PBEsol (partly with r²SCAN force constants) + T-matrix and Boltzmann transport run on 4H-silicon carbide, As replacing Si (As(Si)), 4H polytype, quasicubic silicon site, +1 charge state, defect density 1 × 10²⁰ cm⁻³, without phonon-electron scattering, orientational average (remark: the same calculation in r2SCAN missed its lab check on dopants that give free carriers; the defect's scattering is probably a little low) finished: lattice thermal conductivity (LTC) at T = 200 K = 375 W/m·K, lattice thermal conductivity (LTC) at T = 400 K = 158 W/m·K, lattice thermal conductivity (LTC) at T = 600 K = 106 W/m·K